We ran HSEsol on the (110) surface plane of zinc tin antimonide in I-42d (4.4 Å film) and found that its VBM depth below vacuum is 5.22 eV.
We ran DFT (PBE) on the (010) surface plane of beta-TaNO in P2_1/c (5.1 Å film) and found that its VBM depth below vacuum is 3.32 eV.
We ran PBE+D3(BJ) on a nanosheet of ordered InSe0.5S0.5 in Cm (2 layers) (remark: doubtful) and found that its VBM depth below vacuum is 5.77 eV.
We ran HSEsol on a nanosheet of ordered W0.5Mo0.5O2 in Cm (3 layers) and found that its VBM depth below vacuum is 7.03 eV.
When the (11-20) surface plane of B1 In1 P2 in R3m (5.5 Å film) is calculated with RPBE, the VBM depth below vacuum is 4.09 eV.
We ran DFT (LDA) on the (110) surface plane of ordered Sn0.5Si0.5O2 in C222_1 (15.8 Å film) and found that its VBM depth below vacuum is 8.58 eV.
We ran DFT (PBE) on the (010) surface of SnGeO4 in Cmmm (6.6 Å film) and found that its VBM depth below vacuum is 7.66 eV.
Measurements on the (110) surface of GaSb (F-43m) find an ionisation energy of 4.76 eV (single crystal, (110) face, photoelectric threshold). We ran DFT (PBE) on the (110) surface plane of gallium antimonide-I (8.6 Å film) and found that its VBM depth below vacuum is 4.43 eV.
When a nanosheet of Cl1 H1 O1 Pb1 in C2/m (2 layers) is calculated with LAK, the VBM depth below vacuum is 6.17 eV.
When ZnO (P63mc) is measured, the ionisation energy is 7.3 eV (n-type, depends on adsorbed gases). When the (110) surface plane of zinc(II) oxide in F-43m (6.4 Å film) is calculated with DFT (r2SCAN), the VBM depth below vacuum is 6.10 eV.
We ran r2SCAN+rVV10 on a nanosheet of Al1 Ga1 In1 S1 Se2 (remark: doubtful) and found that its VBM depth below vacuum is 6.09 eV.
We ran HSEsol on a nanosheet of 1T-tin(IV) selenide in P-3m1 (1 layer) and found that its VBM depth below vacuum is 6.55 eV.
We ran DFT (LDA) on the (010) surface plane of α′-gallium sesquisulfide in Cc (12.8 Å film) and found that its VBM depth below vacuum is 5.87 eV.
When the (11-20) surface of Li2ClI in R-3m (10.0 Å film) is calculated with DFT (r2SCAN), the VBM depth below vacuum is 6.05 eV.
When the (001) surface plane of orthorhombic-II hafnia (6.5 Å film) is calculated with DFT (PBE), the VBM depth below vacuum is 7.43 eV.
We ran DFT (r2SCAN) on Cd substituting for Al in a sheet of AlS (1 in 18) (remark: doubtful) and found that its VBM depth below vacuum is 6.37 eV.